DFT results

1. Ta2NbVO10 in Pm, +3% uniaxial strain along [100]: PBE energy relative to the unstrained cell 5.372 meV/atom, uniaxial stress, positive in tension 3.946 GPa
2. trigonal Ga₃InN₃Sb in P3m1, trigonal: rVV10 density of states within about 0.2 eV of the Fermi level 0.138 states/eV per atom